Computed values

## trirutile-type Al<sub>2</sub>TeO<sub>6</sub>, (100) surface plane, 3 O termination above Al<sub>2</sub>Te, from the bulk band edges
r²SCAN results
ionization potential (IP): 8.78 eV

## cubic gallium arsenide, vacancy-Zn pair (VAs–ZnGa)
HSE06 results
remark: the host may rearrange around Zn_Ga–v_As(-2)
(0/2-) CTL above the VBM: 1.12 eV
(0/2-) CTL below the CBM: 0.23 eV

## aragonite calcium carbonate (Pnma), Ca interstitial (Ca<sub>i</sub>), at the chemical potential limit most favorable to the defect
r2SCAN with HSE06 band edges results
remark: further charges may be stable
formation energy with the Fermi level at midgap: 3.74 eV

## Ba2ZnBi2 (Ibam), Tb on Ba's site
r2SCAN+rVV10 with HSE06 band edges results
remark: 4f levels left out
(+/0) CTL above the VBM: 0.53 eV
(+/0) CTL below the CBM: 0.02 eV

## zinc-blende gallium antimonide, Te-Si pair (TeSb–SiSb)
HSE06 results
magnetic moment (q = 0): 0 μB

## orthorhombic ScZr<sub>2</sub>N<sub>2</sub> (Immm), (001) surface plane, half a layer of Sc termination above N
r²SCAN results
isotropic surface stress f (tensile positive): 0.3 N/m

## GaN<sub>1−x</sub>As<sub>x</sub> (x = 0.073) (F-43m), configurationally random alloy
r²SCAN results
volume: 12.0 Å3/atom

## wurtzite zinc sulfide (P6<sub>3</sub>mc), (21-30) surface plane, ZnS termination above ZnS
r²SCAN results
change in distance of the outermost Zn atoms from the slab midplane on relaxation: -0.50 angstrom
change in distance of the outermost S atoms from the slab midplane on relaxation: 0.11 angstrom

## monoclinic NiCo<sub>2</sub>O<sub>6</sub> (C2/m)
HSE06 results
calculated band gap energy E<sub>g</sub> of the free-standing monolayer: 2.62 eV

## orthorhombic Cd<sub>4</sub>OS<sub>3</sub> (Pmn2<sub>1</sub>), (110) surface plane, CdO termination above Cd, from the bulk band edges
r²SCAN results
ionization potential (IP): 5.93 eV

## monoclinic Bi<sub>2</sub>O<sub>3</sub> (bismuth oxide) (P2<sub>1</sub>/c), H interstitial (H<sub>i</sub>)
r2SCAN with HSE06 band edges results
(+/-) CTL above the VBM: 2.46 eV
(+/-) CTL below the CBM: 0.88 eV

## monoclinic C<sub>2</sub>H<sub>3</sub>BF<sub>4</sub>LiN (P2<sub>1</sub>/c)
r2SCAN+rVV10 results
calculated energy gap: 7.68 eV

## alpha-alumina, Zn-Y pair (ZnAl–YAl)
r²SCAN results
(2+/+) CTL above the VBM: -0.36 eV
(+/0) CTL above the VBM: 0.22 eV
(0/-) CTL above the VBM: 0.80 eV

## monoclinic Ag<sub>4</sub>P<sub>2</sub>S<sub>7</sub> (C2/c), Cl atom occupying a S lattice site (ClS), Wyckoff site 8f, x = 0.0, y = 0.37, z = 0.6, optimal growth conditions for forming this defect
r2SCAN with HSE06 band edges results
formation energy with the Fermi level at midgap: 1.31 eV

## tetragonal KNaGdNbO<sub>5</sub> (P4/nmm), (101) surface plane, half a layer of Na termination above 2 O
r²SCAN results
change in distance of the outermost Na atoms from the slab midplane on relaxation: -0.17 angstrom

## tetragonal Cu<sub>4</sub>Ge (I4/m), (101) surface plane, Cu termination above Cu and Ge
r²SCAN results
change in distance of the outermost Cu atoms from the slab midplane on relaxation: -0.24 angstrom